DFT results

Crystal & Symmetry & Case & Method & Result \\
\hline
rhombohedral Pt$_{2}$HfS$_{6}$ & R$\bar{3}$, rhombohedral & - & LDA & CBM effective mass 1.01 m0 \\
monoclinic Mo$_{3}$TiS$_{2}$Se$_{6}$ & Cm, monoclinic & N dopant on a S site (next to 3 Mo), site fraction 1/4 & HSE12s & mean density of states in a window of roughly ±0.4 eV centred on E$_{F}$ 0.199 states/eV per atom \\
(100) tetragonal Pb$_{2}$Lu surface & I4/mmm, tetragonal & film 7.7 angstroms in thickness & vdW-DF2 & mean density of states in a window of roughly ±0.2 eV centred on E$_{F}$ 1.119 states/eV per atom \\
tetragonal Sn$_{7}$Ru$_{5}$ & I4mm, tetragonal & - & r²SCAN & heat of formation -0.08 eV atom⁻¹ \\